DFT results

r²SCAN+U predicts that tetragonal Cu₂O₄Si in I-42d has a magnetic moment per atom of 0.00 μB/atom. r²SCAN+rVV10 gives NiTe2 in R-3m a magnetic moment per atom of 0.00 μB/atom. r²SCAN predicts that tetragonal B₂Mg₄Sn in I4/mmm has a magnetic moment per atom of 0.00 μB/atom. r²SCAN gives tetragonal Nb₄Si₃ in I4/mcm a magnetic moment per atom of 0.00 μB/atom. r²SCAN+U gives triclinic GaO₆Y₃ in P-1 a magnetic moment per atom of 0.00 μB/atom. r²SCAN predicts that tetragonal double perovskite barium yttrium tantalate has a magnetic moment per atom of 0.00 μB/atom. r²SCAN gives orthorhombic AgCrGe₂ in Pmm2 a magnetic moment per atom of 0.00 μB/atom. r²SCAN+U+rVV10 predicts that orthorhombic FeHMnO₃ in Pnnm has a magnetic moment per atom of 0.00 μB/atom.